Computed values

Q: What does HSE06 give for Rh on Zr's site in monoclinic ZrO2 in P21/c (charge +1, spin 1, about C1 symmetry, nucleus: O with 1 Rh at 2.03 Å and 3 Zr at 2.19 to 2.32 Å, 2.03 Å from the atom with the most spin)?
A: The ¹⁷O principal hyperfine coupling constant (smallest in magnitude) is -1.73 MHz, the ¹⁷O A-tensor eigenvalue of intermediate magnitude is -3.90 MHz, the largest-magnitude principal value of the ¹⁷O hyperfine tensor is 5.61 MHz and the core correction A_1c to the ¹⁷O Fermi-contact hyperfine coupling is 2.67 MHz.